Calculated properties

MnFe4Ga (P-1) was studied in r2SCAN meta-GGA, where its incompressibility equals 135 GPa.
Within r2SCAN+U, double perovskite Ba2NiMoO6 (Fm-3m) is found to have an incompressibility of 144 GPa.
DyAlCO (P63mc) was studied in r2SCAN meta-GGA, where its incompressibility equals 167 GPa.
Within r2SCAN meta-GGA, Sc2Se3 (Fddd) is found to have an incompressibility of 52 GPa.
Within r2SCAN meta-GGA, Pt6Cu5Ge (Cmmm) is found to have an incompressibility of 214 GPa.
Within r2SCAN meta-GGA, Ca2LaAu3 (P21/m) is found to have an incompressibility of 56 GPa.
Ca2CuAl4Ge2 (I4/mmm) was studied in r2SCAN meta-GGA, where its incompressibility equals 69 GPa.
Within r2SCAN meta-GGA, Mg3TeO6 (R-3) is found to have an incompressibility of 137 GPa.
Within r2SCAN meta-GGA, Mg2InSbO6 (R3) is found to have an incompressibility of 167 GPa.
Within r2SCAN meta-GGA, Ti3Ni2Zn3 (P-62m) is found to have an incompressibility of 137 GPa.
Nb3GaC (Pm-3m) was studied in r2SCAN meta-GGA, where its incompressibility equals 196 GPa.
PbGa2O4 (Ama2) was studied in r2SCAN meta-GGA, where its incompressibility equals 67 GPa.
InZr3N2 (P63/mmc) was studied in r2SCAN meta-GGA, where its incompressibility equals 169 GPa.
CdAlBiTe (R3m) was studied in r2SCAN meta-GGA, where its incompressibility equals 42 GPa.
Within r2SCAN meta-GGA, Cu2SiS3 (Cmc21) is found to have an incompressibility of 88 GPa.
Nb5Se4 (I4/m) was studied in r2SCAN meta-GGA, where its incompressibility equals 122 GPa.